{"compound": "BaCaZr2O6", "space_group": "I-42m", "method": "rigid-ion Morse (force field)", "remark": "doubtful", "energy of mixing from BaZrO3 and CaZrO3 in the I4/mcm structure [meV/atom]": 21.75}
{"compound": "ordered Ba0.75Ca0.25ZrO3", "space_group": "P-42m, tetragonal", "method": "PBEsol", "remark": "doubtful: the cell and its end members may not have kept one structure", "energy of mixing from BaZrO3 and CaZrO3 in the I4/mcm structure [meV/atom]": 19.04}